DFT results

Within HSE06 on r2SCAN geometries, an O atom (bonded to 1 Ga and 2 Zn; to 2 Ga and 1 Zn without the defect; 3.55 Å from the defect) at interstitial H (charge -1; as a hydroxyl; nearest metals Zn at 2.3 Å, In at 2.6 Å, Zn at 2.9 Å, In at 2.9 Å and Ga at 2.9 Å) in low-density a-InGaZnO4 model with ρ = 5.53 g·cm⁻³ (remark: such values missed their lab check; a learned potential made the glass; metals trap two of the electrons, and in HSE06 such forms are almost never as stable as charge +1) is found to have a quadrupole coupling C_Q of ¹⁷O of -4.64 MHz.